DFT results

Formula; Symmetry; System; Functional; Remark; Result
BaLaFeO4; I4mm; (1 0 0) slab, 7.5 Å thin film; HSE06; -; electron affinity 2.0 eV
lithium orthotantalate; P2/c; P_O (5-fold site), 1 of 16 replaced; HSE06; doubtful: it includes the strain energy of another functional's geometry; substitution energy 7.7 eV
PtCu3; Pm-3m; -; SCAN; -; density of states within about 0.4 eV of the Fermi level 0.448 states/eV per atom
TiTaZnC; R3m; (11-20) slab, 4.6 Å thin film; r2SCAN; -; density of states within about 0.2 eV of the Fermi level 0.715 states/eV per atom
uranium trialuminide; Pm-3m; (1 1 1) slab, 4.9 Å thin film; PBEsol+SOC; not the ground state; work function 3.7 eV
Ta6VRu; I4/mmm; Mo_V, 1 of 4 replaced; HISS; -; density of states within about 0.4 eV of the Fermi level 0.684 states/eV per atom
TaAlSi; P3212; -; r2SCAN; -; volume 15 Å³ per atom
Mg5IrPt4; P4/mmm; V_Ir⁰, 40-atom supercell, elemental reference states; r2SCAN; -; formation energy 0.5 eV
Ti2PdN; P63/mmc; -; r2SCAN; -; formation energy -1.3 eV per atom
MgPtCuIn; F-43m; -; PBEsol; -; volume 16 Å³ per atom
NbW2MoTe8; P3m1; Sc_W (site 1 of 2), 1 of 6 replaced; rVV10; -; density of states within about 0.4 eV of the Fermi level 0.486 states/eV per atom
TiPdIn; P63/mmc; (10-10) slab, 16.0 Å thin film; HSE06; doubtful: it includes the strain energy of another functional's geometry; surface energy 1.8 J/m²
Ti2VPt; Ama2; -; MACE-MPA-0 (machine-learned potential); -; volume 15 Å³ per atom
MoReS4; Pm; -; r²SCAN+D3(BJ)-ATM; -; formation energy -0.8 eV per atom
orthorhombic indium tungstate; -; (1 0 0) slab, 13.5 Å thin film; r2SCAN; -; ionization potential 8.5 eV
TiNbFe4; P-3m1; (10-10) slab, 8.1 Å thin film; r2SCAN; doubtful; "density of states within about 0.2 eV of the Fermi level 0.922 states/eV per atom; spin polarisation near the Fermi level -14.99 %; largest spin moment on one atom 2.723 μB"